Computed values

Q: What does HSE06 give for oxygen vacancy near the a-Al<sub>2</sub>O<sub>3</sub>/a-InGaZn<sub>4</sub>O<sub>7</sub> interface (at a depth of 1.4 Å in amorphous InGaZn<sub>4</sub>O<sub>7</sub> from interface 2, with 2 In and 2 Zn nearest neighbors) (remark: one site in one model; this method missed its lab check)?
A: The one third of the trace of the 67Zn hyperfine tensor A, atom with the most spin, charge state +1 is 262.6 MHz.